We ran DFT (PBEsol) on tetragonal ordered Zr<sub>0.625</sub>Ti<sub>0.375</sub>N (P4/mmm) and found that its bulk modulus B<sub>0</sub> is 272 GPa.
We ran hybrid DFT (HSE06) on monoclinic AlGaMgSe<sub>2</sub>Te<sub>2</sub> (C2) and found that its bulk modulus B<sub>0</sub> is 34 GPa.
We ran rVV10 on Al2Se3 (Cmc21) and found that its bulk modulus B<sub>0</sub> is 38 GPa.
We ran MEAM (force field) on rhombohedral Co<sub>6</sub>Pd intermetallic (R-3m) and found that its bulk modulus B<sub>0</sub> is 212 GPa.
When monoclinic niobium zirconium vanadium boride Nb<sub>2</sub>ZrVB<sub>3</sub> (Cm) is calculated with hybrid DFT (HSE06), the bulk modulus B<sub>0</sub> is 182 GPa.
When monoclinic W<sub>2</sub>Mo<sub>9</sub> intermetallic (C2/m) is calculated with SevenNet-l3i5 (machine-learned potential), the bulk modulus B<sub>0</sub> is 277 GPa.
We ran PET-MAD-S 1.6 (machine-learned potential) on tetragonal AuAg<sub>2</sub>NTe<sub>4</sub> (P-42<sub>1</sub>m) (remark: doubtful: it relaxed to a cell whose proportions differ from the given one's by over 8%) and found that its bulk modulus B<sub>0</sub> is 52 GPa.
When Ba2Sr4Te5S (P-1) is calculated with HSE12s, the bulk modulus B<sub>0</sub> is 35 GPa.
We ran EAM (force field) on ZrAuNi4 (F-43m) and found that its bulk modulus B<sub>0</sub> is 167 GPa.
We ran rVV10 on triclinic ordered BiI<sub>0.5</sub>Br<sub>2.5</sub> (P1) and found that its bulk modulus B<sub>0</sub> is 13 GPa.
We ran PET-OMat-S (machine-learned potential) on Mn3FePt4Ni5 (Cm) (remark: not the ground state) and found that its bulk modulus B<sub>0</sub> is 164 GPa.
We ran PET-OMat-S (machine-learned potential) on tetragonal Zr<sub>5</sub>GaIn<sub>2</sub> intermetallic (I4/mcm) and found that its bulk modulus B<sub>0</sub> is 100 GPa.